DFT results

FeNi, (101) slab, roughly 10 Å in thickness, corresponding to a {111} face of the cubic parent by DFT (r2SCAN) -> density of states N(E) averaged over approximately E_F ± 0.2 eV 0.713 states/eV per atom, spin polarization near E_F -58.29 %, largest single-site spin moment (m_max) 3.121 μ_B
As2Nb (I4/mmm), (110) facet, 12.0 Å thick layer by DFT-PBE -> density of states N(E) averaged over approximately E_F ± 0.2 eV 0.501 states/eV per atom
Co, (110) film, about 8 Å thick by DFT (r2SCAN) -> density of states N(E) averaged over approximately E_F ± 0.2 eV 0.937 states/eV per atom, spin polarization near E_F -64.53 %, largest single-site spin moment (m_max) 2.054 μ_B
PY (Fm-3m), (001) facet, 16.8 Å thick layer by DFT (r2SCAN) -> density of states N(E) averaged over approximately E_F ± 0.2 eV 0.046 states/eV per atom
PtAl2, (110) film, about 8 Å thick by DFT (r2SCAN) -> density of states N(E) averaged over approximately E_F ± 0.2 eV 0.406 states/eV per atom
Al3CuNi (P3m1) by DFT-PBE -> density of states N(E) averaged over approximately E_F ± 0.2 eV 0.199 states/eV per atom
Au2IrPt (P-6m2), (11-20) facet, 5.5 Å thick layer by DFT-PBE -> density of states N(E) averaged over approximately E_F ± 0.2 eV 0.974 states/eV per atom
hexagonal MoP, (11-20) facet, 8.0 Å thick layer by DFT (LDA) -> density of states N(E) averaged over approximately E_F ± 0.2 eV 0.936 states/eV per atom
ZrTiSe4 (P2/m) by DFT (LDA) -> density of states N(E) averaged over approximately E_F ± 0.2 eV 0.237 states/eV per atom
VPt3 (Pm-3m) by BLYP -> density of states N(E) averaged over approximately E_F ± 0.2 eV 1.083 states/eV per atom, spin polarization near E_F 70.70 %, largest single-site spin moment (m_max) 1.550 μ_B [expt.: VPt3 (phase not stated): ordered moment 1 μB (for V, 1.7 K, atomically ordered)]
Re2W5 (C2/m), (110) facet, 12.9 Å thick layer by DFT-PBEsol -> density of states N(E) averaged over approximately E_F ± 0.2 eV 0.871 states/eV per atom
PtPdGeSi (Pmc21), (010) surface, 6.1 Å film by r2SCAN+SOC -> density of states N(E) averaged over approximately E_F ± 0.2 eV 0.418 states/eV per atom
FeRu (Pm-3m), (110) facet, 6.3 Å thick layer by DFT-PBE -> density of states N(E) averaged over approximately E_F ± 0.2 eV 1.384 states/eV per atom, spin polarization near E_F 6.18 %, largest single-site spin moment (m_max) 2.842 μ_B
C54 Si2Ti (Fddd), (001) facet, 10.7 Å thick layer by revPBE -> density of states N(E) averaged over approximately E_F ± 0.2 eV 0.607 states/eV per atom
BInNSb (R3m), (11-20) facet, 5.4 Å thick layer by DFT (LDA) -> density of states N(E) averaged over approximately E_F ± 0.2 eV 0.308 states/eV per atom
AlMn2Zn (P4/mmm), (110) facet, 7.7 Å thick layer by DFT (LDA) -> density of states N(E) averaged over approximately E_F ± 0.2 eV 0.865 states/eV per atom, spin polarization near E_F -36.45 %, largest single-site spin moment (m_max) 3.395 μ_B